{"formula": "a free-standing (010) film of 4 cation layers cut from non-polar orthorhombic (Pbcn) ZrO2", "case": "indexed on a 5.0 × 5.6 × 5.2 Å cell, bare", "xc": "HSE06 on r²SCAN+rVV10 geometries", "remark": "this method missed its lab check; the Pbcn crystal isn't quite a minimum; it may have no barrier to the lower form; only metastable; the k-mesh can miss a band edge", "ionization energy (IE) from the bulk VBM to the mean vacuum level of the two faces [eV]": 5.83}
{"formula": "Pca2_1 Hf0.5Zr0.5O2 (111) slab in vacuum (3 cation layers)", "case": "P ∥ c, alternating Hf/Zr planes, unpassivated", "xc": "r²SCAN+rVV10", "remark": "the same calculation in HSE06 missed its lab check; the k-mesh can miss a band edge", "ionization energy from the bulk VBM at the positive polar surface [eV]": 6.93, "ionisation energy from the bulk band edge (polarisation's negative face) [eV]": 7.81}
{"formula": "a free-standing (111) film of 5 cation layers cut from polar orthorhombic (Pca21) HfO2", "case": "polar axis c, at +3% biaxial strain, bare", "xc": "r²SCAN+rVV10", "remark": "not checked against measurements; the k-mesh can miss a band edge", "ionization energy at the positive polar face [eV]": 6.15, "IP (P⁻ surface) [eV]": 6.96, "electron affinity χ of the positively poled surface [eV]": 2.46, "electron affinity of the negative polar surface [eV]": 3.27, "computed band gap (counting any surface states) [eV]": 3.7}
{"formula": "(110)-cut slab of alpha-PbO2-type TiO2 (Pbcn) with 2 cationic layers and vacuum on both sides", "case": "indices defined for lattice constants 4.5, 5.5, 4.9 Å, nothing adsorbed", "xc": "r²SCAN+rVV10", "remark": "the same calculation in HSE06 missed its lab check; the k-mesh can miss a band edge", "ionization energy (IE) from the bulk VBM to the mean vacuum level of the two faces [eV]": 7.28}